Formula & Symmetry & System & Method & Remark & Lowest direct QP gap from one-shot GW starting from r2SCAN [eV] & Lowest direct bandgap relative to the fundamental bandgap (one-shot GW from r2SCAN) [eV] & experimental value \\
\hline
Sc$_2$O$_3$ & R-3c, No. 167 & start: r²SCAN & G0W0 from r2SCAN & - & 6.96 & 0.14 & Sc2O3 (bixbyite, Ia-3): band gap 6.3 eV \\
RbAlO2 & Fd-3m & - & G0W0 from r2SCAN & - & 6.58 & 0.00 & - \\
SmTaON$_2$ & P2$_1$2$_1$2$_1$, No. 19 & - & G0W0 from r2SCAN & 4f levels left out & 2.45 & 0.06 & - \\
GeN8RaSi5 & #8 & start: r²SCAN & G0W0 from r2SCAN & - & 5.57 & 0.23 & - \\
LiMg$_2$InTe$_4$ & I-42m, No. 121 & start: r²SCAN & G0W0 from r2SCAN & - & 3.28 & 0.00 & - \\
SbB3N3Br3 & Pmn21 & start: r²SCAN & G0W0 from r2SCAN & - & 4.20 & 0.00 & - \\
MgCdSiS$_4$ & I-4, No. 82 & - & G0W0 from r2SCAN & - & 5.00 & 0.37 & - \\
TiSi$_2$O$_6$ & C2/c, No. 15 & start: r²SCAN & G0W0 from r2SCAN & - & 6.37 & 0.03 & - \\
La$_2$WO$_6$ & I4$_1$/acd, No. 142 & start: r²SCAN & G0W0 from r2SCAN & - & 5.71 & 0.13 & - \\
Nd2ZnO4 & P42/ncm & start: r²SCAN & G0W0 from r2SCAN & 4f levels left out & 3.56 & 0.00 & - \\
ZnSeO3 & Pnma & start: r²SCAN & G0W0 from r2SCAN & - & 6.13 & 0.24 & - \\
olivine-type Ca$_2$SnS$_4$ & - & - & G0W0 from r2SCAN & - & 4.18 & 0.00 & - \\